Simulation summary

CdHg3Zn2Te6 (P1), neutral native Hg interstitial (Hg_i), 24-atom supercell
functional: DFT-PBEsol
largest shift of a host atom: 0.301 Å

Na4SiGeO6 (Cm), neutral O vacancy (site 3 of 8), 24-atom cell
functional: DFT (LDA)
largest shift of a host atom: 0.354 Å

CaPbTe2 (P4/mmm), neutral H interstitial, 32-atom cell
functional: DFT-PBE
largest shift of a host atom: 0.397 Å

ZrNb3B8 (P6/mmm), neutral B interstitial, 24-atom cell
functional: DFT (r2SCAN)
largest shift of a host atom: 0.274 Å

alpha-cristobalite-like CO2 (P41212), neutral C interstitial, 24-atom cell
functional: DFT-PBE
largest shift of a host atom: 1.083 Å

Hf3TaSe7Te (P3m1), neutral native Ta interstitial (Ta_i), 36-atom supercell
functional: rVV10
largest shift of a host atom: 0.261 Å

BaCuB2O5 (C2), neutral H interstitial (H_i), 27-atom supercell
functional: DFT-PBE
largest shift of a host atom: 0.710 Å

InN (I4/mmm), neutral native In interstitial (In_i), biaxially strained by -0.75% in the (001) plane, cell of 32 atoms
functional: DFT-PBE
largest shift of a host atom: 0.574 Å

BiSbSTe2 (R3m), neutral native Te interstitial (Te_i), 35-atom supercell
functional: PBE+D3(BJ)
largest shift of a host atom: 3.047 Å

TaC (I4/mmm), neutral O interstitial (O_i), biaxially strained by -2% in the (001) plane, cell of 32 atoms
functional: DFT-PBE
largest shift of a host atom: 0.341 Å

LaAuAl3 (I4mm), neutral native La interstitial (La_i), 25-atom supercell
functional: DFT-PBE
largest shift of a host atom: 0.810 Å

Cu2O (Pn-3m), neutral Li interstitial, 24-atom cell
functional: DFT (r2SCAN)
largest shift of a host atom: 0.889 Å